Calculated properties

| Compound | Method | Remark | Result |
|---|---|---|---|
| formation of MoO(OH)Cl2F from MoO2Cl2 and HF via gas-phase addition | PBE0-D3(BJ)//ωB97X-D3(BJ) | not checked against measurements | ΔH of reaction at 298 K -11.4 kJ/mol |
| protolytic elimination of CH4 from Ta(CH3)2Cl2I + HI to form Ta(CH3)Cl2I2 in the gas phase | ωB97M-V//ωB97X-D3(BJ) | this method missed its lab check on transition metals' reaction enthalpies | ΔH of reaction at 298 K -119.4 kJ/mol; reaction Gibbs free energy (T = 100 °C, p = 1 bar) -118.1 kJ/mol; reaction Gibbs free energy (T = 200 °C, p = 1 bar) -117.2 kJ/mol; reaction Gibbs free energy (T = 300 °C, p = 1 bar) -116.1 kJ/mol; reaction Gibbs free energy (T = 400 °C, p = 1 bar) -114.7 kJ/mol |
| the gas-phase addition Mo((CH3)3CN)2(N(CH3)2)2 + SiH4 → MoH(SiH3NC(CH3)3)((CH3)3CN)(N(CH3)2)2 | ωB97M-V//ωB97X-D3(BJ) | not checked against measurements | ΔH of reaction at 298 K -9.9 kJ/mol; reaction Gibbs free energy (T = 100 °C, p = 1 bar) 66.8 kJ/mol; reaction Gibbs free energy (T = 200 °C, p = 1 bar) 86.0 kJ/mol; reaction Gibbs free energy (T = 300 °C, p = 1 bar) 104.7 kJ/mol; reaction Gibbs free energy (T = 400 °C, p = 1 bar) 123.1 kJ/mol |
| the gas-phase abstraction Sn(CH3)4 + Br → Sn(CH2)(CH3)3 + HBr | PBE0-D3(BJ)//ωB97X-D3(BJ) | - | ΔH of reaction at 298 K 58.8 kJ/mol |
| protolytic elimination of HF from Ti(NH2)3F + NH3 to form Ti(NH2)4 in the gas phase | CCSD(T)//ωB97X-D3(BJ) | the same calculation in ωB97M-V missed its lab check on transition metals' reaction enthalpies | ΔH of reaction at 298 K 108.2 kJ/mol |
| protolysis reaction GaF3(g) + (CH3)2NNH2(g) → Ga(CH3N(CH3)NH)F2(g) + HF(g) | PW6B95-D3(BJ)//ωB97X-D3(BJ) | - | ΔH of reaction at 298 K 25.9 kJ/mol |
| formation of Ta(GeH2I)I4 from TaI5 and GeH2 via gas-phase insertion | PBE0-D3(BJ)//ωB97X-D3(BJ) | the same calculation in ωB97M-V missed its lab check on transition metals' reaction enthalpies; the bond is only partly broken in the product | ΔH of reaction at 298 K -195.0 kJ/mol |
| gas-phase protolysis MnCp2 + HCOOH → Mn(HCOO)Cp + CpH | PBE0-D3(BJ)//ωB97X-D3(BJ) | the same calculation in ωB97M-V missed its lab check on transition metals' reaction enthalpies; a ground state's spin is unsure | ΔH of reaction at 298 K -30.1 kJ/mol |